Calculated properties

Formula, Symmetry, System, Theory, Remark, Result
MnCa₂I₆, "R-3, rhombohedral", -, r2SCAN+rVV10, doubtful, hole mass (harmonic mean over directions) 2.793 m_e
Cd4ZnSTeSe3, C2, +2.4% uniaxial strain along [010], HSE06, -, computed band gap 1.44 eV
L10 CuAu, -, "(100) biaxial strain, ε = -3%", HLE17, -, density of states within about 0.2 eV of the Fermi level 0.252 states/eV per atom; mean Fermi velocity 13.23 10⁵ m/s
SrHg2P2, P-3m1, -, PET-MAD-S 1.6 (machine-learned potential), -, volume 24.3 Å³/atom